Calculated properties

the SiF₄/Mo(111) adsorption system was studied in rev-vdW-DF2, where its change in zero-point vibrational energy (ZPVE) upon adsorption equals 0.01 eV, its net Bader charge of the adsorbate equals -0.14 e, its ΔΦ upon adsorption (1 adsorbate per 1.2 nm²) equals -0.17 eV and its largest harmonic frequency of the adsorbed species equals 971 1/cm.